Simulation summary

Task: estimate the ωB97M-V//r2SCAN+rVV10 result for the vacancy left by removing a top Cu atom (originally bonded to 3 I) and 1 I on (110) CuI (1.52 nm² slab cell) (remark: not checked against measurements; includes a rearrangement of the surface; the vacancy's form may be peculiar to r2SCAN+rVV10).
Answer: change in energy once the other metal atoms can change sites -0.46 eV

Task: estimate the ωB97M-V//r2SCAN+rVV10 result for the vacancy left by removing a top Ni atom (originally bonded to 5 F) and 2 F on (110) NiF$_2$ (1.20 nm² slab cell) (remark: not checked against measurements).
Answer: change in energy once the other metal atoms can change sites -1.17 eV